Calculated properties

Within r²SCAN, of the electrons alone, at long wavelengths, NaBiSn2Te4 [R-3m] is found to have a birefringence of 1.608 and a refractive index (RI) of 4.690.

ordered PbBr0.5Cl1.5 [P-4m2] was studied in r2SCAN, where its heat of formation equals -1.29 eV per atom.

Within r²SCAN+rVV10, LaBiNb2O8 [C2] is found to have a mass per unit volume of 6.91 g cm⁻³, a decomposition energy ΔE_d (compound minus competing phases) of 57 meV atom⁻¹ and a cohesive energy (E_coh) of 6.45 eV per atom.

Within r2SCAN, NaCaPtAl [R3m] is found to have a mass per unit volume of 4.25 g cm⁻³, a cohesive energy (E_coh) of 3.67 eV per atom and a density of states at the Fermi level of 0.522 per eV per atom.

ordered Mg0.5Zn0.5Pt [P4/mmm] was studied in PBEsol, where its electron-phonon resistivity at 300 K equals 3.4 μΩ·cm.

RbReO3 [Pm-3m] was studied in r2SCAN, where its volume per atom equals 12.2 Å3/atom.

Mg3Ti2B10 [P6/mmm] was studied in r2SCAN, where its mass per unit volume equals 3.35 g cm⁻³, its decomposition energy ΔE_d (compound minus competing phases) equals 5 meV atom⁻¹, its cohesive energy (E_coh) equals 5.64 eV per atom and its density of states at the Fermi level equals 0.13 per eV per atom.

Within r2SCAN, Cs2W2O7 [P21/c] is found to have a theoretical energy gap of 4.23 eV.